{"formula": "monoclinic Zn3Mo2O9(001) on tetragonal MgSb2O6(001)", "xc": "r²SCAN+rVV10", "work of separation [J/m²]": 1.72, "shortest distance across [Å]": 1.89, "interface dipole [eV]": -0.298}
{"formula": "monoclinic SrBiO3(010) on cubic ZrOS(110)", "xc": "r²SCAN+rVV10", "work of separation [J/m²]": 1.74, "shortest distance across [Å]": 2.02, "interface dipole [eV]": -1.74}
{"formula": "cubic NdMg2(110) on SiO2(100) (I-42d)", "xc": "r²SCAN+rVV10", "shortest distance across [Å]": 1.98}
{"formula": "hexagonal MgB2(10-10)/triclinic Mg2V2O7(001)", "xc": "r²SCAN+rVV10 with HSE06 band edges", "remark": "this method failed a lab check: a barrier's change between two metals on one substrate", "electron barrier [eV]": 0.397, "hole barrier [eV]": 3.83}
{"formula": "TiTaSi", "sg": "Fddd", "xc": "r2SCAN meta-GGA", "bulk modulus [GPa]": 190}
{"formula": "P63/mmc AuSn(10-11) on Fm-3m Ag(110), fit 4", "xc": "r²SCAN+rVV10", "work of separation [J/m²]": 1.97, "shortest distance across [Å]": 2.73, "contact potential [eV]": 0.418}
{"formula": "trigonal Sm2O2Se(01-11) on monoclinic CaGa4O7(110)", "xc": "r²SCAN+rVV10 with HSE06 band edges", "remark": "4f levels left out", "valence offset (film less substrate) [eV]": 2.31, "conduction offset (film less substrate) [eV]": 0.796}
{"formula": "bilayer with PtSTe on top of WSSe", "xc": "r²SCAN+rVV10 with HSE06 band edges", "electron barrier from the lower sheet into the upper [eV]": -0.430}
{"formula": "orthorhombic BeSiN2(100) on TiO2(101) (P42/mnm), fit 3", "xc": "r²SCAN+rVV10", "work of separation [J/m²]": 3.19, "shortest distance across [Å]": 1.64, "interface dipole [eV]": 0.346}
{"formula": "cubic BaZrO3(100) on tetragonal InGaP2(100) [zincblende (110)]", "xc": "r²SCAN+rVV10 with HSE06 band edges", "valence offset (film less substrate) [eV]": -2.19, "conduction offset (film less substrate) [eV]": 0.708}
{"formula": "cubic Co2MnAl(100) on cubic KZnF3(100)", "xc": "r²SCAN+rVV10", "remark": "this method failed a lab check: work of separation", "work of separation [J/m²]": 1.78}
{"formula": "P4/mbm V3B2(201) on Fm-3m Au(110)", "xc": "r²SCAN+rVV10", "work of separation [J/m²]": 3.24, "shortest distance across [Å]": 2.21, "contact potential [eV]": -0.451}